formula & symmetry & case & functional & result \\
\hline
Gd-Ag-Bi compound GdAgBi2 & P4/nmm, tetragonal & - & Meep, on r²SCAN & extinction ratio of the wire grid at 193 nm 15.6 dB; WGP transmittance at 193 nm 28 % \\
La-Ni-Al compound LaNi2Al5 & Immm, orthorhombic & - & r²SCAN & formation enthalpy -0.64 eV per atom \\
LaAlGe & I41md & - & r²SCAN & magnetic moment 0.00 μB per atom \\
UAlGe2 (uranium aluminum germanide) & P4/mmm, tetragonal & gap: HSE06, wavelength: 248, period: 100, width: 30, height: 150 & Meep, on r²SCAN & extinction ratio of the wire grid at 248 nm 32.7 dB; WGP transmittance at 248 nm 47 % \\
Ta4GaSi & P4/mcc & - & r²SCAN & density ρ 13.88 g cm⁻³; E_hull (compound itself excluded from the hull) 10 meV atom⁻¹; energy of cohesion 7.02 eV per atom; density of states at the Fermi level 0.54 per eV per atom \\
zinc blende cadmium sulfide & - & - & AMSET without the carriers' screening of phonons (r²SCAN's bands fitted to HSE06's, with spin-orbit coupling) & AMSET electron drift mobility at T = 900 K 49 cm² V⁻¹ s⁻¹; peak n-type thermoelectric power factor S²σ at 900 K from AMSET 4.0 μW/(cm K²); AMSET thermopower at n = 10¹⁹ cm⁻³ and T = 900 K -224 uV/K; maximum figure of merit zT under electron doping at 900 K using an assumed lattice thermal conductivity 0.29; AMSET-calculated n-type mobility at 900 K along the axis with the second-highest mobility 49 cm² V⁻¹ s⁻¹; inverse electron lifetime due to polar phonons in the impurity-free crystal at 900 K 169.8 per ps \\
FeB-type TiSi & Pnma & - & r²SCAN & principal plasma energy ratio ħω_p,mid/ħω_p,max 0.98; solar absorptance of a flat surface 45 %; visible light transmittance of a film 10 nm thick 27 %; plasmonic figure of merit −ε′/ε″ at 633 nm 0.00; R(633 nm) 52 %; reflectivity difference ΔR between polarisations at λ = 633 nm 1 points \\
CsCrS2O8 & C2/m, monoclinic & - & r²SCAN+U & formation enthalpy -1.94 eV per atom \\